Formula	Space group	Case	Method	Density of states within about 0.2 eV of the Fermi level [states/eV per atom]
Nb2SiC	P63/mmc	-1% biaxial strain in the (0001) plane	revTPSS	0.352